DFT results

crystal & theory & remark & result \\
\hline
In$_{0.75}$Ga$_{0.25}$As/In$_{0.25}$Ga$_{0.75}$As (substrate: In$_{0.5}$Al$_{0.5}$As(001)) & HSE06+SOC & - & CBM of In$_{0.25}$Ga$_{0.75}$As relative to In$_{0.75}$Ga$_{0.25}$As 0.189 eV; VBM of In$_{0.75}$Ga$_{0.25}$As relative to In$_{0.25}$Ga$_{0.75}$As -0.00743 eV; theoretical energy gap of In$_{0.75}$Ga$_{0.25}$As 0.450 eV; theoretical energy gap of In$_{0.25}$Ga$_{0.75}$As 0.632 eV \\
half-Heusler YNiSb(110) with a cubic C(111) overlayer, lattice match 2 & r²SCAN+rVV10 & - & shortest distance across the interface 1.98 angstrom \\
tetragonal NbP(101) deposited on rhombohedral CaCO$_3$(21$\bar{3}$4) & r²SCAN+rVV10 with HSE06 band edges & this method failed a lab check: a barrier's change between two metals on one substrate & electron barrier height 3.02 eV; hole barrier height 4.11 eV \\
orthorhombic RuAs$_2$(010) with an orthorhombic W$_2$C(010) overlayer & r²SCAN+rVV10 & this method failed a lab check: work of separation & separation work 2.99 J/m² \\
Pm-3m Fe4N(100) on I4/mmm NbGa3(112), fit 2 & r²SCAN+rVV10 & - & separation work 4.08 J/m²; shortest distance across the interface 2.50 angstrom; contact potential difference V$_{CPD}$ 0.254 eV \\
Fm-3m HfC(100) on I23 Bi12SiO20(100) & r²SCAN+rVV10 with HSE06 band edges & this method failed a lab check: a barrier's change between two metals on one substrate & electron barrier height 1.09 eV; hole barrier height 2.28 eV \\
tetragonal Ta$_2$Si(112) with a body-centered tetragonal In(101) overlayer & r²SCAN+rVV10 & - & separation work 2.66 J/m²; shortest distance across the interface 2.76 angstrom; contact potential difference V$_{CPD}$ 0.154 eV \\
rhombohedral Sb(0001) deposited on cubic La$_2$O$_3$(110) & r²SCAN+rVV10 with HSE06 band edges & this method failed a lab check: a barrier's change between two metals on one substrate & electron barrier height 2.44 eV; hole barrier height 2.47 eV \\
1L-LaOI/1L-BiOBr & r²SCAN+rVV10 with HSE06 band edges & this method failed a lab check: barrier for holes & VBM of BiOBr relative to LaOI -0.962 eV \\
monoclinic Co$_2$Al$_9$(101) with a fcc Pt(111) overlayer, lattice match 2 & r²SCAN+rVV10 & - & separation work 4.40 J/m²; shortest distance across the interface 2.35 angstrom; contact potential difference V$_{CPD}$ 1.69 eV \\
cubic GaN(110) with a hexagonal YB$_2$(11$\bar{2}$0) overlayer & r²SCAN+rVV10 & - & shortest distance across the interface 1.59 angstrom; interfacial dipole -1.13 eV \\
rhombohedral RbPrSe$_2$(10$\bar{1}$1)/trigonal Ag$_2$BaS$_2$(10$\bar{1}$1) junction, lattice match 2 & r²SCAN+rVV10 with HSE06 band edges & 4f levels left out & VBM of RbPrSe$_2$ relative to Ag$_2$BaS$_2$ 0.0464 eV; CBM of RbPrSe$_2$ relative to Ag$_2$BaS$_2$ 0.575 eV \\